r2SCAN+rVV10 with HSE06 band edges gives tetragonal AlInAs₂(112) [zincblende (110)] on a tetragonal BaSrTi₂O₆(100) [perovskite (110)] substrate a valence band offset ΔEv (positive if lower in the substrate) of 3.11 eV and a conduction band offset ΔEc (positive if lower in the substrate) of 1.20 eV.